Ta$_3$WNi$_2$N (P4mm, #99); r²SCAN (remark: the magnetic order is undecided); net spin moment 0.00 μB/atom
Mo$_2$BC (Cmcm, #63); r²SCAN; net spin moment 0.00 μB/atom
ScHf5Pd16Si7 (I4mm); r²SCAN; net spin moment 0.00 μB/atom
Mg$_3$Te$_2$I$_2$ (R-3m, #166); r²SCAN; net spin moment 0.00 μB/atom
Co$_2$Ni$_4$Pt$_3$ (C2/m, #12); r²SCAN; net spin moment 0.93 μB/atom
CdAl$_2$SnAs$_4$ (I-4, #82); r²SCAN; net spin moment 0.00 μB/atom
TaGe (P4/nmm, #129); r²SCAN; net spin moment 0.00 μB/atom
TiWFe$_4$Al$_2$ (P4/mmm, #123); r²SCANh; net spin moment 0.00 μB/atom
WTc$_4$CoIr$_2$ (Amm2, #38); r²SCAN; net spin moment 0.00 μB/atom
GaAlO$_3$ (C2/c, #15); HSE06; net spin moment 0.00 μB/atom
Zn(OH)$_2$ (P2$_1$2$_1$2$_1$, #19); r²SCAN+rVV10; net spin moment 0.00 μB/atom
Ni$_4$InSn$_3$ (Pmmn, #59); r²SCAN; net spin moment 0.00 μB/atom